## tetragonal (P42/nmc) HfO2 with Ca on 3.12% of the cation sites and compensating vacancies on 1.56% of the O sites, stress-free, one quasi-random Hf31CaO63 cell
r2SCAN+rVV10 results
remark: not checked against measurements
mean optical permittivity: 4.70

## ZrO2 with the monoclinic P21/c structure and dual cation substitution by Al (12.5%) and Nb (12.5%), unstressed, disorder represented by a single Zr24Al4Nb4O64 quasirandom cell
r2SCAN+rVV10 results
remark: not checked against measurements
mean optical permittivity: 4.90

## monoclinic (P21/c) HfO2 with La on 6.25% of the cation sites and compensating vacancies on 1.56% of the O sites, stress-free, one quasi-random Hf30La2O63 cell
r²SCAN results
remark: not checked against measurements
mean optical permittivity: 4.54

## monoclinic (P21/c) ZrO2 with Gd on 6.25% of the cation sites, Ti on 3.12% of the cation sites and compensating vacancies on 1.56% of the O sites, stress-free, one quasi-random Zr29Gd2TiO63 cell
DFT-LDA results
remark: not checked against measurements
mean optical permittivity: 5.26